Calculated properties

amorphous Nb2O5, reaction Nb-O + H2 → Nb-H + H-O of one molecule with one Nb-O bond, at one 1.88 Å bond picked for a low transition state and for a low product, with the attacked Nb bonded to 5 O, and the leaving O to 2 Nb at an angle of 99° to the bond, before the molecule comes; r2SCAN+rVV10 (remark: a learned potential made the glass); Bader charge on the attacked Nb atom 2.70 e; QTAIM charge of the leaving O atom -1.07 e